First-principles data

Calculations on NASICON-type AgZr2(PO4)3 with r²SCAN yield an avg. on-site spring constant k of Ag of 31 N/m, an avg. on-site spring constant k of Zr of 394 N/m, an avg. on-site spring constant k of P of 1008 N/m and an avg. on-site spring constant k of O of 346 N/m.
With r2SCAN+rVV10, we obtain for Bi3SbTe6 [R-3m] an avg. on-site spring constant k of Bi of 71 N/m, an avg. on-site spring constant k of Sb of 66 N/m and an avg. on-site spring constant k of Te of 66 N/m.
With r²SCAN, we obtain for Y4Fe3B6 [C2/m] an avg. on-site spring constant k of Y of 153 N/m, an avg. on-site spring constant k of Fe of 147 N/m and an avg. on-site spring constant k of B of 249 N/m.
With r2SCAN+rVV10, we obtain for SrZn2Sb2 [P-3m1] an avg. on-site spring constant k of Sr of 63 N/m, an avg. on-site spring constant k of Zn of 62 N/m and an avg. on-site spring constant k of Sb of 112 N/m.
With r2SCAN+U, we obtain for FeTaO4 [P2/c] an avg. on-site spring constant k of Fe of 224 N/m, an avg. on-site spring constant k of Ta of 501 N/m and an avg. on-site spring constant k of O of 229 N/m.
With r2SCAN+rVV10, we obtain for alpha-Cs3Sb2Cl9 [P-3m1] an avg. on-site spring constant k of Cs of 18 N/m, an avg. on-site spring constant k of Sb of 157 N/m and an avg. on-site spring constant k of Cl of 46 N/m.
With r²SCAN, we obtain for ordered Ba0.5Ca0.5ScF5 [I4/mmm] an avg. on-site spring constant k of Ba of 87 N/m, an avg. on-site spring constant k of Ca of 160 N/m, an avg. on-site spring constant k of Sc of 269 N/m and an avg. on-site spring constant k of F of 110 N/m.
With r2SCAN+rVV10, we obtain for Ba2Cd2As3 [C2/m] an avg. on-site spring constant k of Ba of 67 N/m, an avg. on-site spring constant k of Cd of 70 N/m and an avg. on-site spring constant k of As of 94 N/m.
Calculations on GaSb3(PO4)6 [R3] with r²SCAN yield an avg. on-site spring constant k of Ga of 293 N/m, an avg. on-site spring constant k of Sb of 638 N/m, an avg. on-site spring constant k of P of 1025 N/m and an avg. on-site spring constant k of O of 376 N/m.
Calculations on AlPS4 [P-42c] with r2SCAN+rVV10 yield an avg. on-site spring constant k of Al of 218 N/m, an avg. on-site spring constant k of P of 381 N/m and an avg. on-site spring constant k of S of 174 N/m.
Calculations on LiZnPSe4 [I-4] with r2SCAN+rVV10 yield an avg. on-site spring constant k of Li of 45 N/m, an avg. on-site spring constant k of Zn of 102 N/m, an avg. on-site spring constant k of P of 287 N/m and an avg. on-site spring constant k of Se of 133 N/m.
Calculations on Y2Bi4S9 [P-3c1] with r2SCAN+rVV10 yield an avg. on-site spring constant k of Y of 121 N/m, an avg. on-site spring constant k of Bi of 96 N/m and an avg. on-site spring constant k of S of 86 N/m.
Calculations on HfTi2N [Cmmm] with r²SCAN yield an avg. on-site spring constant k of Hf of 181 N/m, an avg. on-site spring constant k of Ti of 227 N/m and an avg. on-site spring constant k of N of 237 N/m.
Calculations on Y3CuO6 [P-1] with r²SCAN yield an avg. on-site spring constant k of Y of 232 N/m, an avg. on-site spring constant k of Cu of 384 N/m and an avg. on-site spring constant k of O of 184 N/m.
Calculations on TaW3 [Immm] with r²SCAN yield an avg. on-site spring constant k of Ta of 304 N/m and an avg. on-site spring constant k of W of 299 N/m.
Calculations on CuMoTeO6 [P21212] with r2SCAN+rVV10 yield an avg. on-site spring constant k of Cu of 183 N/m, an avg. on-site spring constant k of Mo of 866 N/m, an avg. on-site spring constant k of Te of 381 N/m and an avg. on-site spring constant k of O of 237 N/m.